DFT results

| compound | symmetry | system | method | remark | result |
|---|---|---|---|---|---|
| Pb3SSeTe | C2/m | - | PBEsol | - | volume 29.0 Å^3/atom |
| Al5NiPdSr (010) surface | Imm2, no. 44 | film 10.8 angstroms in thickness | r²SCAN | - | work function Φ 3.92 eV |
| CsNaS2Zn | - | thin (001)-oriented layer, film thickness ~8 Å, plane indexed on the ordered lattice, Se replacing the outermost S atoms | HSEsol | - | EA 2.25 eV |
| 2H delafossite AgAlO2 (10-10) surface | - | film 5.0 angstroms in thickness | r²SCAN | - | calculated minimum direct energy gap 2.951 eV |
| Al3As2Ga3P4 | Cm, no. 8 | V(Al)^0 center (next to 4 P), 36-atom cell, chemical potentials of the pure elements | PBEsol | doubtful | defect formation enthalpy ΔHf 4.68 eV |
| Cd2P4Sr3 (010) surface | C2/m, no. 12 | film 4.3 angstroms in thickness | r2SCAN+D3(BJ)-ATM | - | specific surface energy 0.92 J/m2 |
| Cd2MgSSeTe | C2/c, no. 15 | - | PBEsol | doubtful: the gap is so narrow that the bands may be crossed or inverted | calculated Eg 0.02 eV |
| Ba2HfOS3 | Immm | (010) surface, 7.5 Å film | r2SCAN+D3(BJ) | - | specific surface energy 0.90 J/m2 |
| Y5Ir3 | Cc | - | SOGGA11 | - | density of states within about 0.4 eV of the Fermi energy 0.705 states/eV per atom |
| Y3PdZn2 | P4/mmm | (110) surface, 5.0 Å film | MACE-MPA-0 (machine-learned potential) | - | specific surface energy 0.95 J/m2 |
| CsF6I | R-3, no. 148 | Cl(F) center, 1 in every 18 substituted | B3PW91 | - | calculated widest band gap in the vicinity of the Fermi level 5.140 eV; calculated electronic gap between occupied and empty levels 5.140 eV |
| chalcopyrite Ga0.5Al0.5As (110) surface | I-42d, no. 122 | film 10.0 angstroms in thickness | HISS+SOC | - | calculated Eg 1.62 eV |
| alpha2-AlTi3 | - | N(i)^0 center, 24 atoms per supercell | r²SCAN | - | largest host-atom relaxation distance 0.053 Å |
| CaC2N2S2 | C2/c | Y substituting for Ca, 12.5% Y | r²SCAN | - | net spin magnetisation per cell 1 Bohr magnetons; maximum spin magnetic moment on a single atom 0.178 Bohr magnetons |
| 2H delafossite CuO2Y | - | Pb(Y) center, 1 in every 8 substituted | PBEsol | doubtful | net spin magnetisation per cell 0.099 Bohr magnetons; maximum spin magnetic moment on a single atom 0.012 Bohr magnetons |
| Au3Sc3SnZn2 | Amm2, no. 38 | - | HSE06 | doubtful: the cell and its end members may not have kept one structure | ΔH_mix relative to ScAuSn (P-62m) and ScAuZn (P-62m) -43.78 meV/atom |
| MgCd2ZnTe4 | P-42m | - | PET-OMAD-S (machine-learned potential) | - | volume 32.4 Å^3/atom |
| RuNiAl12 | Amm2 | neutral Ru-on-Al antisite (next to 10 Al and 1 Ru), 42-atom cell | LDA | - | density of states within about 0.4 eV of the Fermi energy 0.377 states/eV per atom |
| La2O6VZn (11-20) surface | R-3, no. 148 | film 11.1 angstroms in thickness | r²SCAN | - | specific surface energy 1.06 J/m2 |
| PPt5Ti | P4/mmm, no. 123 | - | PBEsol+DMFT | - | largest lasting magnetic moment of any d shell in the paramagnetic regime 0.209 Bohr magnetons; max. d-shell μ_inst 1.562 Bohr magnetons; quasiparticle mass enhancement 1/Z 1.111 |
| ordered Ga0.75Al0.25N (11-20) surface | R3m, no. 160 | film 7.9 angstroms in thickness | optB88-vdW | - | EA 4.03 eV |
| MoPtRh | I4mm, no. 107 | - | MACE-MPA-0 (machine-learned potential) | - | wavenumber of the lowest-lying optical phonon at the Brillouin zone centre (negative if imaginary) 106.5 cm-1 |
| Li2O (001) surface | P42/mnm, no. 136 | film 9.2 angstroms in thickness | r²SCAN | - | IP 5.02 eV |
| L12 Ni3Pt (111) surface | Pm-3m, no. 221 | film 4.2 angstroms in thickness | HSE06 | - | density of states within about 0.2 eV of the Fermi energy 0.385 states/eV per atom; spin polarisation in the vicinity of the Fermi level -32.78 %; maximum spin magnetic moment on a single atom 1.279 Bohr magnetons |